First-principles data

trigonal FeMg2SrH8 in #164 (T = 300 K) was studied in r2SCAN meta-GGA, where its ω at 50% κph accumulation equals 81 1/cm and its ω at 90% κph accumulation equals 219 1/cm.

Within r2SCAN meta-GGA, Mg3HgO4 in Pmn21 (at 300 K) is found to have an ω at 50% κph accumulation of 49 1/cm and an ω at 90% κph accumulation of 257 1/cm.

trigonal HfSrTeO6 in #163 (T = 600 K) was studied in r2SCAN meta-GGA, where its ω at 50% κph accumulation equals 53 1/cm and its ω at 90% κph accumulation equals 153 1/cm.

cubic hafnium disulfide in #227 (T = 600 K) was studied in r2SCAN meta-GGA, where its ω at 50% κph accumulation equals 35 1/cm and its ω at 90% κph accumulation equals 69 1/cm.

Within r2SCAN meta-GGA, monoclinic SbO5P in #15 (T = 600 K) is found to have an ω at 50% κph accumulation of 81 1/cm and an ω at 90% κph accumulation of 309 1/cm.

tetragonal Cu2AgPS4 in #121 (T = 300 K) was studied in r2SCAN meta-GGA, where its ω at 50% κph accumulation equals 42 1/cm and its ω at 90% κph accumulation equals 92 1/cm.

PrOI in P4/nmm (at 600 K) was studied in r²SCAN+rVV10, where its ω at 50% κph accumulation equals 58 1/cm and its ω at 90% κph accumulation equals 377 1/cm.

NiAs-type IrSn in P63/mmc (at 600 K) was studied in r2SCAN meta-GGA, where its ω at 50% κph accumulation equals 57 1/cm and its ω at 90% κph accumulation equals 109 1/cm.

Within r²SCAN+U, SrMn(SO4)2 in R-3 (at 300 K) is found to have an ω at 50% κph accumulation of 62 1/cm and an ω at 90% κph accumulation of 175 1/cm.

Within r2SCAN meta-GGA, tetragonal Fe2Sr2OSe2F2 in #139 (T = 300 K) is found to have an ω at 50% κph accumulation of 72 1/cm and an ω at 90% κph accumulation of 211 1/cm.

Within r²SCAN+U, 8H-BaMnO3 in P63/mmc (at 300 K) is found to have an ω at 50% κph accumulation of 62 1/cm and an ω at 90% κph accumulation of 321 1/cm.

rhombohedral MnBi3Ag3Se8 in #166 (T = 300 K) was studied in r²SCAN+rVV10, where its ω at 50% κph accumulation equals 34 1/cm and its ω at 90% κph accumulation equals 113 1/cm.

Within r²SCAN+U, rhombohedral V3GaZn2O8 in #148 (T = 600 K) is found to have an ω at 50% κph accumulation of 71 1/cm and an ω at 90% κph accumulation of 190 1/cm.

Within r²SCAN+U, monoclinic Co2O5P in #15 (T = 600 K) is found to have an ω at 50% κph accumulation of 85 1/cm and an ω at 90% κph accumulation of 280 1/cm.

SrCaAl4O8 in Imm2 (at 300 K) was studied in r2SCAN meta-GGA, where its ω at 50% κph accumulation equals 70 1/cm and its ω at 90% κph accumulation equals 428 1/cm.

monoclinic CsSiP2O7F in #4 (T = 600 K) was studied in r2SCAN meta-GGA, where its ω at 50% κph accumulation equals 124 1/cm and its ω at 90% κph accumulation equals 500 1/cm.

γ-magnesium orthogermanate (T = 600 K) was studied in r2SCAN meta-GGA, where its ω at 50% κph accumulation equals 107 1/cm and its ω at 90% κph accumulation equals 300 1/cm.

Within r²SCAN+U, 12R-FeNaCs2F6 (T = 300 K) is found to have an ω at 50% κph accumulation of 34 1/cm and an ω at 90% κph accumulation of 87 1/cm.

Within r²SCAN+rVV10, rhombohedral Hf3CrSe8 in #166 (T = 300 K) is found to have an ω at 50% κph accumulation of 30 1/cm and an ω at 90% κph accumulation of 71 1/cm.

Ba2Ca2BiPO in I4mm (at 600 K) was studied in r²SCAN+rVV10, where its ω at 50% κph accumulation equals 35 1/cm and its ω at 90% κph accumulation equals 191 1/cm.

Within r2SCAN meta-GGA, GaCrS3 in Pnma (at 600 K) is found to have an ω at 50% κph accumulation of 53 1/cm and an ω at 90% κph accumulation of 131 1/cm.

Within r2SCAN meta-GGA, orthorhombic Al2Sr3N4 in #52 (T = 300 K) is found to have an ω at 50% κph accumulation of 70 1/cm and an ω at 90% κph accumulation of 410 1/cm.

Within r2SCAN meta-GGA, tetragonal MnKP in #129 (T = 600 K) is found to have an ω at 50% κph accumulation of 63 1/cm and an ω at 90% κph accumulation of 125 1/cm.

monoclinic PdNi3Ti2HfAs4 in #6 (T = 600 K) was studied in r2SCAN meta-GGA, where its ω at 50% κph accumulation equals 46 1/cm and its ω at 90% κph accumulation equals 93 1/cm.

orthorhombic La2SiO4Te in #57 (T = 300 K) was studied in r2SCAN meta-GGA, where its ω at 50% κph accumulation equals 56 1/cm and its ω at 90% κph accumulation equals 193 1/cm.

Within r2SCAN meta-GGA, monoclinic SnSi2S6 in #15 (T = 300 K) is found to have an ω at 50% κph accumulation of 37 1/cm and an ω at 90% κph accumulation of 112 1/cm.

triclinic WFeMn2O6 in #1 (T = 300 K) was studied in r²SCAN+U, where its ω at 50% κph accumulation equals 48 1/cm and its ω at 90% κph accumulation equals 160 1/cm.

Within r²SCAN+rVV10, orthorhombic La2BaSe4 in #63 (T = 600 K) is found to have an ω at 50% κph accumulation of 52 1/cm and an ω at 90% κph accumulation of 150 1/cm.

rhodochrosite (manganese carbonate) (T = 300 K) was studied in r²SCAN+U, where its ω at 50% κph accumulation equals 94 1/cm and its ω at 90% κph accumulation equals 209 1/cm.

Within r²SCAN+U, tetragonal SnHfMnO6 in #102 (T = 600 K) is found to have an ω at 50% κph accumulation of 73 1/cm and an ω at 90% κph accumulation of 213 1/cm.

Within r²SCAN+rVV10, α-vanadium pentoxide in #59 (T = 600 K) is found to have an ω at 50% κph accumulation of 100 1/cm and an ω at 90% κph accumulation of 625 1/cm.

Within r²SCAN+rVV10, beta-beryllium iodide (T = 300 K) is found to have an ω at 50% κph accumulation of 20 1/cm and an ω at 90% κph accumulation of 80 1/cm.